Computed values

Calculations on As on Ga's site next to O on As's site in zinc-blende GaAs in F-43m (charge 0, spin 1/2, about C3v symmetry, nucleus: As with 3 As at 2.49 Å, part of the defect and with the most spin) with r²SCAN on HSE06 geometries (remark: this charge is never the stable one; the cell is far too small for this state) yield an eQV_zz/h at the ⁷⁵As nucleus of -134 MHz and a spin-up minus spin-down electron count in the atom's Voronoi cell of 0.076 electrons.